First-principles data

Within DFT-PBEsol, CuBi3O6 (P2/m) is found to have a Debye temperature (elastic) of 271.9 K.

K4IBrCl2F4 (Amm2) was studied in DFT-HSE06, where its frequency of the highest optical mode at Γ in the computed cell equals 394.3 1/cm and its energy of mixing ΔE_mix (reference states: K2BrClF2 and K2IClF2, both in space group I4mm) equals -2.847 meV per atom.

Within WC, Mg2SeTe (R-3m) (ε_biax = -0.8% in the (0001) plane) is found to have an energy difference ΔE with respect to the unstrained lattice of 1.008 meV per atom and an average in-plane stress (σ_xx + σ_yy)/2 (tensile > 0) of -0.879 GPa.

Within DFT-r2SCAN, Ru2MoNb3 (Cmmm) (under biaxial strain of +1.5% in the (001) plane, other dimensions fixed) is found to have a calculated E_g of 0.00 eV.